First-principles data

| formula | method | entropy of the singlet transition state relative to the separated reactants at 298 K and 1 bar [J/(mol K)] | vibrational zero-point component of Δ‡H on the singlet PES referenced to the separated reactants [kJ mol⁻¹] |
|---|---|---|---|
| reaction of SiF(OH)3 with H2O to form Si(OH)4 and HF in the gas phase | ωB97X-D3(BJ) | -171.5 | 8.6 |